Computed values

[r2SCAN] V1.5Mo1.5B2 (P4/mbm, No. 127), random substitutional alloy: alloy mixing energy E_mix = -32.2 meV atom⁻¹, regular-solution coefficient of the mixing energy = -0.215 eV per shared site, calculated density = 7.58 g/cc, volume expansion relative to Vegard's rule = 0.5 %
[r2SCAN] Y0.35Sc0.65VO4 (I41/a, No. 88), random substitutional alloy: alloy mixing energy E_mix = 8.2 meV atom⁻¹, regular-solution coefficient of the mixing energy = 0.216 eV per shared site, calculated density = 4.45 g/cc, volume expansion relative to Vegard's rule = 0.1 %
[r2SCAN+rVV10] In0.244Al0.756As (F-43m, No. 216), random substitutional alloy: alloy mixing energy E_mix = 7.8 meV atom⁻¹, regular-solution coefficient of the mixing energy = 0.084 eV per shared site, calculated density = 4.29 g/cc, volume expansion relative to Vegard's rule = -0.3 %
[r2SCAN+U] W0.75Rh0.25O2 (P42/mnm, No. 136), random substitutional alloy: alloy mixing energy E_mix = -77.0 meV atom⁻¹, regular-solution coefficient of the mixing energy = -1.232 eV per shared site, total spin moment per atom = 0.42 μB per atom, calculated density = 9.55 g/cc, volume expansion relative to Vegard's rule = -0.1 %
[r2SCAN+U] Gd0.5Y0.5VO3 (Pnma, No. 62), random substitutional alloy: alloy mixing energy E_mix = 0.8 meV atom⁻¹, regular-solution coefficient of the mixing energy = 0.015 eV per shared site, total spin moment per atom = 0.30 μB per atom, calculated density = 6.46 g/cc, volume expansion relative to Vegard's rule = 0.0 %
[r2SCAN] Zn0.125Mg0.875GeO3 (R-3, No. 148), random substitutional alloy: alloy mixing energy E_mix = -0.4 meV atom⁻¹, regular-solution coefficient of the mixing energy = -0.020 eV per shared site, calculated density = 5.13 g/cc, volume expansion relative to Vegard's rule = 0.0 %
[r2SCAN] Y3ScIr7Ge6 (Im-3m), random alloy: alloy mixing energy E_mix = 4.4 meV atom⁻¹, regular-solution coefficient of the mixing energy = 0.099 eV per shared site, calculated density = 12.13 g/cc, volume expansion relative to Vegard's rule = 0.0 %
[r2SCAN+rVV10] GaTe0.114Se0.886 (P63/mmc), random alloy: alloy mixing energy E_mix = 6.2 meV atom⁻¹, regular-solution coefficient of the mixing energy = 0.124 eV per shared site, calculated density = 5.05 g/cc, volume expansion relative to Vegard's rule = 0.6 %
[r2SCAN] B0.733Ni0.267As (F-43m), random alloy: alloy mixing energy E_mix = 71.3 meV atom⁻¹, regular-solution coefficient of the mixing energy = 0.729 eV per shared site, total spin moment per atom = 0.01 μB per atom, calculated density = 5.62 g/cc, volume expansion relative to Vegard's rule = -1.2 %
[r2SCAN] Sc1.25Gd0.75O3 (Ia-3), random alloy: alloy mixing energy E_mix = 43.1 meV atom⁻¹, regular-solution coefficient of the mixing energy = 0.460 eV per shared site, calculated density = 5.56 g/cc, volume expansion relative to Vegard's rule = 0.1 %
[r2SCAN+U] LaTi0.5Co0.5O3 (Pnma, No. 62), random substitutional alloy: alloy mixing energy E_mix = -174.2 meV atom⁻¹, regular-solution coefficient of the mixing energy = -3.484 eV per shared site, total spin moment per atom = 0.00 μB per atom, calculated density = 6.44 g/cc, volume expansion relative to Vegard's rule = 1.0 %
[r2SCAN] Ta0.75Hf0.25B2 (P6/mmm, No. 191), random substitutional alloy: alloy mixing energy E_mix = -4.2 meV atom⁻¹, regular-solution coefficient of the mixing energy = -0.067 eV per shared site, calculated density = 12.05 g/cc, volume expansion relative to Vegard's rule = -0.2 %
[r2SCAN] ZrSiS0.5Se0.5 (P4/nmm, No. 129), random substitutional alloy: alloy mixing energy E_mix = 9.4 meV atom⁻¹, regular-solution coefficient of the mixing energy = 0.112 eV per shared site, calculated density = 5.40 g/cc, volume expansion relative to Vegard's rule = -0.1 %
[r2SCAN] Au0.25Fe0.75 (Im-3m, No. 229), random substitutional alloy: alloy mixing energy E_mix = 87.1 meV atom⁻¹, regular-solution coefficient of the mixing energy = 0.465 eV per shared site, total spin moment per atom = 2.15 μB per atom, calculated density = 11.24 g/cc, volume expansion relative to Vegard's rule = 2.8 %
[r2SCAN] W0.5Mo0.5B (I41/amd, No. 141), random substitutional alloy: alloy mixing energy E_mix = -6.7 meV atom⁻¹, regular-solution coefficient of the mixing energy = -0.054 eV per shared site, calculated density = 12.13 g/cc, volume expansion relative to Vegard's rule = 0.0 %
[r2SCAN] Ca0.625Sr0.375SnO3 (Pnma), random alloy: alloy mixing energy E_mix = 10.4 meV atom⁻¹, regular-solution coefficient of the mixing energy = 0.222 eV per shared site, calculated density = 5.86 g/cc, volume expansion relative to Vegard's rule = 0.2 %
[r2SCAN+rVV10] TiSSe (P-3m1, No. 164), random substitutional alloy: alloy mixing energy E_mix = 1.7 meV atom⁻¹, regular-solution coefficient of the mixing energy = 0.010 eV per shared site, calculated density = 4.23 g/cc, volume expansion relative to Vegard's rule = 0.7 %
[r2SCAN] Zr2Co0.25Ir0.75 (I4/mcm, No. 140), random substitutional alloy: alloy mixing energy E_mix = 0.1 meV atom⁻¹, regular-solution coefficient of the mixing energy = 0.001 eV per shared site, total spin moment per atom = 0.00 μB per atom, calculated density = 9.47 g/cc, volume expansion relative to Vegard's rule = 0.2 %
[r2SCAN] SrGa0.4Al3.6O7 (C2/c, No. 15), random substitutional alloy: alloy mixing energy E_mix = 1.1 meV atom⁻¹, regular-solution coefficient of the mixing energy = 0.038 eV per shared site, calculated density = 3.40 g/cc, volume expansion relative to Vegard's rule = 0.0 %
[r2SCAN] Ti3.667V1.333Se4 (I4/m), random alloy: alloy mixing energy E_mix = 15.3 meV atom⁻¹, regular-solution coefficient of the mixing energy = 0.141 eV per shared site, total spin moment per atom = 0.00 μB per atom, calculated density = 5.70 g/cc, volume expansion relative to Vegard's rule = -1.9 %
[r2SCAN] Pd0.25Rh0.75Si (Pnma, No. 62), random substitutional alloy: alloy mixing energy E_mix = -22.1 meV atom⁻¹, regular-solution coefficient of the mixing energy = -0.236 eV per shared site, calculated density = 7.81 g/cc, volume expansion relative to Vegard's rule = 0.5 %
[r2SCAN] Sn0.881Si0.119O2 (P42/mnm, No. 136), random substitutional alloy: alloy mixing energy E_mix = 46.9 meV atom⁻¹, regular-solution coefficient of the mixing energy = 1.342 eV per shared site, calculated density = 6.71 g/cc, volume expansion relative to Vegard's rule = 0.3 %
[r2SCAN+U] Sr2V0.875Sn0.125O4 (I4/mmm, No. 139), random substitutional alloy: alloy mixing energy E_mix = 3.6 meV atom⁻¹, regular-solution coefficient of the mixing energy = 0.229 eV per shared site, total spin moment per atom = 0.00 μB per atom, calculated density = 5.23 g/cc, volume expansion relative to Vegard's rule = 0.1 %
[r2SCAN+U] Lu0.5Y0.5VO3 (Pnma, No. 62), random substitutional alloy: alloy mixing energy E_mix = 1.5 meV atom⁻¹, regular-solution coefficient of the mixing energy = 0.029 eV per shared site, total spin moment per atom = 0.40 μB per atom, calculated density = 6.90 g/cc, volume expansion relative to Vegard's rule = 0.0 %
[r2SCAN] Cu0.375Ag0.625AlS2 (I-42d, No. 122), random substitutional alloy: alloy mixing energy E_mix = 12.7 meV atom⁻¹, regular-solution coefficient of the mixing energy = 0.216 eV per shared site, calculated density = 3.77 g/cc, volume expansion relative to Vegard's rule = -0.2 %
[r2SCAN] Ca4Ir0.25Pd0.75O6 (R-3c, No. 167), random substitutional alloy: alloy mixing energy E_mix = 0.4 meV atom⁻¹, regular-solution coefficient of the mixing energy = 0.023 eV per shared site, total spin moment per atom = 0.02 μB per atom, calculated density = 4.58 g/cc, volume expansion relative to Vegard's rule = 0.0 %
[r2SCAN+rVV10] Sb1.5In0.5S3 (Pnma, No. 62), random substitutional alloy (remark: The cell didn't keep the structure that is given, since its atoms moved up to 1.0 Å from their sites, the atoms of one kind of site moved 0.91 Å together and it was strained by 12%, so its values are those of a distorted form): alloy mixing energy E_mix = 11.5 meV atom⁻¹, regular-solution coefficient of the mixing energy = 0.153 eV per shared site, calculated density = 4.55 g/cc, volume expansion relative to Vegard's rule = 0.3 %
[r2SCAN] Ru0.25Mn0.75Si (P213, No. 198), random substitutional alloy: alloy mixing energy E_mix = 4.6 meV atom⁻¹, regular-solution coefficient of the mixing energy = 0.050 eV per shared site, total spin moment per atom = 0.88 μB per atom, calculated density = 6.38 g/cc, volume expansion relative to Vegard's rule = 1.5 %
[r2SCAN+rVV10] Cu2CdSnTeS3 (I-42m), random alloy: alloy mixing energy E_mix = 26.3 meV atom⁻¹, regular-solution coefficient of the mixing energy = 0.280 eV per shared site, calculated density = 5.28 g/cc, volume expansion relative to Vegard's rule = -0.2 %
[r2SCAN+rVV10] WS1.5Se0.5 (P63/mmc), random alloy: alloy mixing energy E_mix = 1.9 meV atom⁻¹, regular-solution coefficient of the mixing energy = 0.015 eV per shared site, calculated density = 7.98 g/cc, volume expansion relative to Vegard's rule = 0.5 %
[r2SCAN] Ni0.492Cu0.508 (Fm-3m, No. 225), random substitutional alloy: alloy mixing energy E_mix = 44.5 meV atom⁻¹, regular-solution coefficient of the mixing energy = 0.178 eV per shared site, total spin moment per atom = 0.22 μB per atom, calculated density = 9.30 g/cc, volume expansion relative to Vegard's rule = -0.5 %
[r2SCAN+rVV10] WS1.273Te0.727 (R3m, No. 160), random substitutional alloy: alloy mixing energy E_mix = 29.7 meV atom⁻¹, regular-solution coefficient of the mixing energy = 0.193 eV per shared site, calculated density = 8.15 g/cc, volume expansion relative to Vegard's rule = 4.1 %